1. a-In-Ga-O (cation ratio In:Ga = 1:1), O atom (bonded to 3 In; 3.44 Å from the defect) at an O vacancy (charge 0; the missing O was bonded to 1 In and 2 Ga; nearest metals In at 1.3 Å, Ga at 1.6 Å, In at 3.5 Å, Ga at 3.5 Å and Ga at 3.5 Å): DFT-r2SCAN (remark: such values missed their lab check; a learned potential made the glass; includes a lasting rearrangement of the glass) C_Q (e²qQ/h) of ¹⁷O 5.14 MHz, EFG asymmetry parameter η 0.67
2. zinc-blende BAs, Ni dopant on a B site, most favourable atomic arrangement for each defect charge: DFT-HSE06 (remark: a charge isn't stable at this strain; not checked against measurements) formation energy shift for q = -2 at E_F = E_V under -2% in-plane biaxial strain on (001), energetically preferred orientation 52 meV, formation energy shift for q = -2 at E_F = E_V under +2% in-plane biaxial strain on (001), energetically preferred orientation -740 meV
3. (101) α-cristobalite SiO₂ bearing 4.9 OCH₃ groups per nm², etch step (*O)3Si(OCH3) + HCl(g) → (*O)3SiCl + CH3OH(g) (HCl replacing OCH3), A_cell = 1.63 nm²: r²SCAN+rVV10 (remark: so low a frequency is only rough) lower bound on the imaginary frequency of the transition state 60 cm⁻¹
4. cubic TiSrO₃, Gd dopant on a Ti site: DFT-r2SCAN Bader charge of the Gd atom in charge state +1 2.13 e, Bader charge of the Gd atom in charge state -1 2.11 e